{"compound": "zinc-blende ZnS", "space_group": "F-43m", "system": "point defect S(Zn), defect charge +2, Cs point symmetry", "method": "RPBE at r²SCAN's lattice", "remark": "the structure may be metastable in r2SCAN; the ground state's spin is unsure; the defect has a further local mode, which wasn't calculated", "minimum S–S distance at the defect (64-site cell, 1 k-point) [angstrom]": 1.997}